[PBE+rVV10L] ZrTi2N3 (space group P-3m1), neutral Zr-on-Ti antisite (Zr_Ti), 24-atom supercell, referenced to the pure elements (remark: doubtful: it includes the strain energy of another functional's geometry): defect formation energy = 0.17 eV
[SevenNet-l3i5+D3(BJ) (machine-learned potential)] ordered Na0.5Li0.5YSe2 (space group C2/m), neutral vacant Li site (Va_Li), 32-atom supercell, referenced to the pure elements: defect formation energy = 2.38 eV